Q: What does mBEEF give for W substituting for V (site 2 of 2) in Ta3NbV2C6 [P3m1] (1 in 8) (remark: doubtful: the cells may differ in a second way, such as a distortion that only some of them made, so their differences needn't come from the stated change)?
A: The N(E) within ~0.4 eV of E_F is 0.375 states/eV per atom.

Task: estimate the BEEF-vdW result for a (112̄0) slab of CdSnCl₆ [R3̄] (t_film = 9.4 Å) (remark: doubtful: it includes the strain energy of another functional's geometry).
Answer: γ_surf 0.24 J/m2

Task: estimate the r2SCAN+D3(BJ)-ATM result for a (100) slab of Au₃Sn₂Sb [C2/c] (t_film = 10.2 Å) (remark: doubtful: it includes the strain energy of another functional's geometry).
Answer: γ_surf 0.56 J/m2

Q: What does DFT (r2SCAN) give for the (10-11) surface of hexagonal La2O3 [P-3m1] (5.9 Å film)?
A: The γ_surf is 1.02 J/m2.